Computed values

formula	space group	theory	remark	HSE06 minimum same-k energy spacing from the lowest conduction band to the next near the conduction band minimum (up to 5 eV) [eV]
cubic Pr$_{2}$Zr$_{2}$O$_{7}$	Fd$\bar{3}$m, no. 227	HSE06	without spin-orbit coupling	0.87